Relaxed structures from a DFT study of W at the Σ3 (112)[1-10] symmetric tilt grain boundary in fcc Ir

They can include metastable forms and reference structures, such as a clean host or a free molecule. Learned potentials proposed many of the starting structures, and made any amorphous part.

A bicrystal and its third vector (Ir127W), relaxed in r2SCAN:
128
Lattice="5.4376 6.6597 -0.0018 -5.4376 6.6597 -0.0018 0.0001 -0.0069 25.5741" pbc="T T T"
Ir -0.682 1.603 0.542
Ir -3.401 8.264 0.537
Ir -0.682 8.264 0.537
Ir 2.038 8.264 0.538
Ir -4.76 6.094 1.381
Ir -2.041 6.097 1.379
Ir 0.677 6.097 1.377
Ir 3.397 6.094 1.381
Ir -0.682 3.861 2.009
Ir 2.037 3.859 2.002
Ir -0.682 10.516 2.003
Ir 2.037 10.519 2.002
Ir 0.677 1.66 2.839
Ir -2.041 8.323 2.839
Ir 0.677 8.323 2.839
Ir 3.397 8.32 2.839
Ir -3.398 6.094 3.703
Ir -0.682 6.099 3.703
Ir 2.035 6.094 3.701
Ir 4.756 6.101 3.706
Ir -2.04 3.88 4.389
Ir 0.676 3.88 4.388
Ir -2.042 10.537 4.393
Ir 0.678 10.537 4.393
Ir -0.682 1.667 5.221
Ir -3.407 8.329 5.198
Ir -0.682 8.328 5.221
Ir 2.043 8.329 5.199
Ir -4.756 6.112 6.046
Ir -2.038 6.112 6.042
Ir 0.675 6.112 6.04
Ir 3.393 6.112 6.046
Ir -0.682 3.86 6.741
Ir 2.036 3.881 6.746
Ir -0.682 10.532 6.748
Ir 2.038 10.54 6.746
Ir 0.68 1.664 7.57
Ir -2.033 8.322 7.584
Ir 0.669 8.322 7.584
Ir 3.394 8.324 7.57
Ir -3.39 6.13 8.388
Ir -0.682 6.129 8.418
Ir 2.026 6.13 8.387
Ir 4.756 6.114 8.402
Ir -2.043 3.899 9.087
Ir 0.68 3.899 9.085
Ir -2.035 10.542 9.089
Ir 0.672 10.542 9.089
Ir -3.385 8.332 9.946
Ir 2.021 8.332 9.948
Ir -0.682 1.669 9.95
W -0.682 8.322 9.984
Ir -4.753 6.138 10.776
Ir -2.037 6.138 10.769
Ir 0.673 6.138 10.767
Ir 3.39 6.138 10.776
Ir -0.682 3.892 11.401
Ir 2.05 3.883 11.414
Ir 2.024 10.542 11.414
Ir -0.682 10.58 11.391
Ir 0.68 1.729 12.249
Ir 3.394 8.388 12.249
Ir -2.049 8.422 12.258
Ir 0.685 8.422 12.258
Ir -2.04 5.045 13.325
Ir 0.676 5.045 13.323
Ir 3.397 5.042 13.334
Ir 0.677 11.702 13.332
Ir -0.682 7.218 14.146
Ir -3.405 7.205 14.164
Ir 2.042 7.205 14.166
Ir 4.756 7.21 14.158
Ir -2.042 2.788 14.798
Ir 0.678 2.788 14.796
Ir -2.042 9.451 14.811
Ir 0.679 9.451 14.811
Ir -3.395 4.983 15.637
Ir -0.682 4.99 15.628
Ir 2.032 4.983 15.635
Ir -0.682 11.646 15.631
Ir -4.759 7.212 16.484
Ir -2.04 7.214 16.484
Ir 0.677 7.214 16.484
Ir 3.396 7.212 16.486
Ir -0.682 2.771 17.182
Ir 2.036 2.771 17.182
Ir -0.682 9.429 17.19
Ir 2.038 9.43 17.182
Ir -2.041 4.982 18.007
Ir 0.678 4.982 18.005
Ir 3.397 4.982 18.009
Ir 0.678 11.642 18.007
Ir -3.401 7.198 18.823
Ir -0.682 7.198 18.825
Ir 2.037 7.198 18.825
Ir 4.756 7.198 18.823
Ir -2.04 2.771 19.538
Ir 0.676 2.771 19.536
Ir -2.042 9.431 19.537
Ir 0.678 9.431 19.537
Ir -3.4 4.988 20.358
Ir -0.682 4.988 20.356
Ir 2.036 4.988 20.357
Ir -0.682 11.648 20.356
Ir -4.759 7.199 21.178
Ir -2.041 7.199 21.181
Ir 0.677 7.199 21.181
Ir 3.395 7.199 21.18
Ir -0.682 2.756 21.877
Ir 2.036 2.757 21.874
Ir -0.682 9.417 21.873
Ir 2.038 9.416 21.874
Ir -2.042 4.983 22.734
Ir 0.678 4.983 22.732
Ir 3.396 4.983 22.733
Ir 0.678 11.643 22.731
Ir -3.401 7.181 23.561
Ir -0.682 7.18 23.566
Ir 2.037 7.181 23.563
Ir 4.756 7.181 23.563
Ir -2.042 2.757 24.202
Ir 0.679 2.757 24.2
Ir -2.042 9.417 24.199
Ir 0.678 9.417 24.199
Ir -3.4 4.926 25.035
Ir -0.682 4.923 25.035
Ir 2.036 4.926 25.033
Ir -0.682 11.584 25.034

A bicrystal and its third vector (Ir63W), relaxed in r2SCAN:
64
Lattice="5.4376 0 -0.0001 2.7188 6.6597 -0.0035 -0.0004 -0.0132 25.5811" pbc="T T T"
Ir 2.039 1.598 0.538
Ir 4.757 1.603 0.539
Ir 3.398 6.093 1.38
Ir 6.117 6.093 1.38
Ir 2.038 3.854 1.999
Ir 4.757 3.858 2.005
Ir 0.68 1.66 2.838
Ir 3.397 1.66 2.838
Ir 4.757 6.096 3.707
Ir 7.476 6.096 3.7
Ir 3.396 3.877 4.392
Ir 6.119 3.877 4.392
Ir 2.039 1.665 5.224
Ir 4.757 1.67 5.184
Ir 3.397 6.113 6.047
Ir 6.118 6.113 6.047
Ir 4.758 3.854 6.734
Ir 2.039 3.882 6.753
Ir 0.682 1.665 7.59
Ir 3.396 1.665 7.589
Ir 7.477 6.107 8.393
Ir 4.758 6.162 8.41
Ir 3.392 3.886 9.091
Ir 6.124 3.886 9.091
Ir 4.758 1.684 9.949
W 2.039 1.657 9.998
Ir 3.401 6.144 10.761
Ir 6.116 6.144 10.761
Ir 2.039 3.887 11.402
Ir 4.758 3.911 11.406
Ir 3.408 1.76 12.263
Ir 6.107 1.76 12.263
Ir 3.397 5.031 13.335
Ir 6.117 5.031 13.335
Ir 2.038 0.546 14.152
Ir 4.757 0.528 14.164
Ir 3.401 2.78 14.82
Ir 6.112 2.78 14.82
Ir 2.038 4.969 15.641
Ir 4.757 4.979 15.642
Ir 0.679 0.543 16.487
Ir 3.397 0.544 16.487
Ir 2.038 2.759 17.199
Ir 4.757 2.761 17.189
Ir 3.397 4.973 18.015
Ir 6.116 4.973 18.015
Ir 2.038 0.529 18.83
Ir 4.757 0.529 18.828
Ir 3.398 2.761 19.546
Ir 6.116 2.761 19.546
Ir 2.038 4.979 20.362
Ir 4.757 4.977 20.364
Ir 0.679 0.53 21.186
Ir 3.398 0.53 21.186
Ir 2.038 2.748 21.884
Ir 4.757 2.746 21.883
Ir 3.398 4.974 22.738
Ir 6.116 4.974 22.738
Ir 2.039 0.511 23.567
Ir 4.757 0.512 23.571
Ir 3.398 2.747 24.209
Ir 6.115 2.747 24.209
Ir 2.038 4.914 25.04
Ir 4.757 4.917 25.041

A bicrystal and its third vector (Ir31W), relaxed in r2SCAN:
32
Lattice="2.7188 0 -0.0001 0 6.6597 -0.0061 -0.0008 -0.0233 25.609" pbc="T T T"
Ir 2.037 1.6 0.537
Ir 0.677 6.093 1.382
Ir 2.036 3.856 1.995
Ir 0.677 1.66 2.834
Ir 2.036 6.098 3.706
Ir 0.677 3.881 4.39
Ir 2.036 1.672 5.191
Ir 0.677 6.118 6.051
Ir 2.037 3.863 6.742
Ir 0.677 1.667 7.601
Ir 2.037 6.159 8.412
Ir 0.677 3.889 9.096
W 2.037 1.672 10.006
Ir 0.678 6.145 10.76
Ir 2.037 3.901 11.408
Ir 0.677 1.781 12.296
Ir 0.677 5.005 13.36
Ir 2.036 0.514 14.166
Ir 0.676 2.763 14.868
Ir 2.036 4.955 15.67
Ir 0.676 0.527 16.504
Ir 2.036 2.742 17.228
Ir 0.676 4.957 18.042
Ir 2.036 0.512 18.851
Ir 0.676 2.743 19.576
Ir 2.036 4.961 20.388
Ir 0.676 0.514 21.21
Ir 2.036 2.732 21.913
Ir 0.676 4.96 22.765
Ir 2.036 0.495 23.593
Ir 0.676 2.732 24.238
Ir 2.035 4.901 25.068
